Simulation summary

With r2SCAN+SOC, we obtain for the (110) facet of full-Heusler HfPd₂Sn (thickness t = 6.9 Å) (remark: doubtful: it includes the strain energy of another functional's geometry) a surface energy per unit area of 1.4 J m⁻².